Calculated properties

At the DFT-PBE level, Li6O2ClBr (space group P4/mmm) (+3.6% uniaxial strain along [001], other dimensions held) shows a static dielectric constant ε0 of 17.7.

According to DFT-PBEsol, cadmium telluride (remark: doubtful) has a static dielectric constant ε0 of 12.2. Experiment gives it a static permittivity of 10.2 (zincblende, 300 K).

At the DFT-PBE level, SnHfO4 (space group Cmmm, #65) (at the lattice parameters of SnGeO4) shows a static dielectric constant ε0 of 15.8.

According to DFT-PBEsol, willemite-II Si3N4 (space group I-43d) has a static dielectric constant ε0 of 9.5. When Si3N4 (amorphous) is measured, the static permittivity is 7.4 (293 K).

According to r2SCAN+D3(BJ), zinc-blende aluminium phosphide (at 6 gigapascals) has a static dielectric constant ε0 of 9.2. In the lab, AlP (F-43m) at ambient pressure shows a static permittivity of 9.8 (300 K).

According to DFT-PBEsol, AgAlO2 (space group P63/mmc) has a static dielectric constant ε0 of 10.6.

At the DFT-PBE level, Al2AsP (space group P-4m2, #115) shows a static dielectric constant ε0 of 11.0.

According to DFT (LDA), aluminum antimonide (-4.5% (001) biaxial strain) has a static dielectric constant ε0 of 12.9. Experimentally, unstrained AlSb (zincblende, F-43m) has a static permittivity of 11.